PBEsol+DMFT gives Ta6FeGa2 (space group P-62m) a calculated VBM–CBM gap of 0.00 eV.

r²SCAN+SOC gives the (010) surface of RhCu5 (space group C2/m) (3.6 Å film) a calculated VBM–CBM gap of 0.00 eV.

evGW0@PBEsol gives Sc3Ag3TeSe5 (space group P31m) a calculated VBM–CBM gap of 1.72 eV.

HISS predicts that a (110)-oriented surface of MgZrN2 (space group I4_1/amd) (11.0 Å slab) has a calculated VBM–CBM gap of 2.43 eV.